First-principles data

* (201)-oriented tetragonal ordered In0.5Ga0.5 surface (space group P4/mmm, no. 123): r2SCAN+rVV10 (remark: perhaps lowered by a distortion) surface energy σ 0.55 J/m^2
* (NO)(PF6) (space group P1), (1-10) surface: r2SCAN+rVV10 surface energy σ 0.23 J/m^2
* (01-18)-oriented rhombohedral SnAlCo4Mn2 surface (space group R-3m, no. 166): r2SCAN surface energy σ 2.00 J/m^2
* (111)-oriented cubic BeCl2 surface (space group I-43m, no. 217): r2SCAN (remark: may be polar) surface energy σ 0.71 J/m^2